Calculated properties

Calculations on CH3CH2OH* dissociation to CH3CH2O* + H* on PF3/Rh(111) with 3.0 PF3 species/nm² (1.01 nm² cell) with harmonic transition-state theory on rev-vdW-DF2 (remark: this method missed its lab check on clean surfaces' barriers; any barrier to entering the layer is left out) yield a log10 of the reaction probability per collision from the gas (300 °C, if the layer doesn't block it) of -2.1.
With harmonic transition-state theory on rev-vdW-DF2, we obtain for SiI3CH3* → CH3* + SiI3* on the Si-terminated HfSi(210) surface (b < c < a) (remark: this method missed its lab check on barriers; it probably has a faster way to split; only an estimate, as no saddle converged) a log10 of the reaction probability per collision from the gas (300 °C) of 0.0.
With harmonic transition-state theory on RPBE//rev-vdW-DF2, we obtain for the reaction SiH2Cl2* → SiHCl2* + H* on Si-terminated tetragonal WSi2(112) precovered with 8.0 Cl per nm² (1.24 nm² cell) (remark: the layer has a lower arrangement that the search missed; the surface itself rearranges; counts from the reactant's rearranged layer; the top may be too high, as its layer is in a higher form than the reactant's; may include a further rebuilding of the surface) a log10 of the reaction probability per collision from the gas (300 °C, if the layer doesn't block it) of -32.5.
Calculations on the bond-breaking step MoCl4* → MoCl3* + Cl* on silicon-precovered molybdenum (321), 5.4 Si nm⁻² (1.11 nm² cell) with harmonic transition-state theory on optB88-vdW//rev-vdW-DF2 (remark: the same calculation in rev-vdW-DF2 missed its lab check on clean surfaces' barriers; may be too fast, as any rise to the separated fragments isn't counted) yield a log10 of the reaction probability per collision from the gas (300 °C) of 0.0.
With harmonic transition-state theory on r²SCAN+rVV10//rev-vdW-DF2, we obtain for the reaction AlH3(N(CH3)3)* → AlH3* + N(CH3)3* on Al-terminated Al3Ta(110) precovered with 5.7 I per nm² (1.4 nm² cell) (remark: the same calculation in rev-vdW-DF2 missed its lab check on clean surfaces' barriers; the surface itself rearranges; the layer rearranges into a higher form than its reference, and a lower one may exist; only an estimate, as no saddle converged; may be too fast, as any rise to the separated fragments isn't counted) a log10 of the reaction probability per collision from the gas (300 °C, if the layer doesn't block it) of -0.6.
Calculations on the SiH3–Cl bond-breaking step SiH3Cl* → SiH3* + Cl* on Si-terminated TaSi2(10-12) with 7.9 CH3O nm⁻² preadsorbed (1.53 nm² cell) with harmonic transition-state theory on RPBE//rev-vdW-DF2 (remark: the layer has a lower arrangement that the search missed; the surface itself rearranges; the search may have missed a lower arrangement of the layer; may include a further rebuilding of the surface; any barrier to entering the layer is left out; no saddle, and the path may rise further) yield a log10 of the reaction probability per collision from the gas (300 °C, if the layer doesn't block it) of -16.5.
With harmonic transition-state theory on r²SCAN+rVV10//rev-vdW-DF2, we obtain for the reaction AlH3(N(CH3)3)* → AlH3* + N(CH3)3* on Ru(0001) precovered with 1.3 hfac per nm² (1.59 nm² cell, hfac: hexafluoroacetylacetonate) (remark: the same calculation in rev-vdW-DF2 missed its lab check on clean surfaces' barriers; may be too fast, as any rise to the separated fragments isn't counted) a log10 of the reaction probability per collision from the gas (300 °C, if the layer doesn't block it) of 0.0.
Calculations on the decomposition of Si3H8* to SiH3SiH2SiH2* + H* over silicon-terminated NbSi2(10-12) with preadsorbed fluorine (16.3 atoms/nm²) (1.53 nm² cell) with harmonic transition-state theory on r²SCAN+rVV10//rev-vdW-DF2 (remark: the same calculation in rev-vdW-DF2 missed its lab check on clean surfaces' barriers; the layer has a lower arrangement that the search missed; the barrier may be far too high, as the path may not begin at the reactant's lowest pose; the surface itself rearranges; counts from the reactant's rearranged layer; the top may be too high, as its layer is in a higher form than the reactant's; may include a further rebuilding of the surface) yield a log10 of the reaction probability per collision from the gas (300 °C, if the layer doesn't block it) of -19.0.
Calculations on the reaction Co(acac)3* → Co(CH3C(O)CHC(CH2)O)(acac)2* + H* on Co/Si-terminated CoSi(100) precovered with 1.9 N(CH3)2 per nm² (1.56 nm² cell, acac: acetylacetonate) with harmonic transition-state theory on optB88-vdW//rev-vdW-DF2 (remark: the same calculation in rev-vdW-DF2 missed its lab check on clean surfaces' barriers; any barrier to entering the layer is left out; may be too fast, as any rise to the separated fragments isn't counted) yield a log10 of the reaction probability per collision from the gas (300 °C, if the layer doesn't block it) of -1.1.
Calculations on the dissociation of adsorbed Ni(CH2CHCH2)2 into adsorbed Ni(CH2CHCH2)(CH2CHCH) and H on Al/Ni-terminated NiAl(110) at a preadsorbed Ni coverage of 22.4 nm⁻² (0.94 nm² cell) with harmonic transition-state theory on r²SCAN+rVV10//rev-vdW-DF2 (remark: the same calculation in rev-vdW-DF2 missed its lab check on clean surfaces' barriers; the surface itself rearranges; may include the slab's own magnetism; may be too fast, as any rise to the separated fragments isn't counted) yield a log10 of the reaction probability per collision from the gas (300 °C) of 0.0.
Calculations on the bond-breaking step IrF6* → IrF5* + F* on silicon-precovered iridium (211), 3.7 Si nm⁻² (1.09 nm² cell) with harmonic transition-state theory on rev-vdW-DF2 (remark: this method missed its lab check on clean surfaces' barriers; may be too fast, as any rise to the separated fragments isn't counted; further bonds break past the saddle) yield a log10 of the reaction probability per collision from the gas (300 °C) of 0.0.
With harmonic transition-state theory on optB88-vdW//rev-vdW-DF2, we obtain for the reaction Ni(CH2CHCH2)(Cp)* → Ni(CH2CHCH)(Cp)* + H* on Ni/Si-terminated NiSi(111) precovered with 5.2 Cl per nm² (1.16 nm² cell) (remark: the same calculation in rev-vdW-DF2 missed its lab check on clean surfaces' barriers; the layer rearranges into a higher form than its reference, and a lower one may exist; the search may have missed a lower arrangement of the layer; the barrier may be too low, as DFT didn't follow the whole path; any barrier to entering the layer is left out; may be too fast, as any rise to the separated fragments isn't counted) a log10 of the reaction probability per collision from the gas (300 °C, if the layer doesn't block it) of -3.8.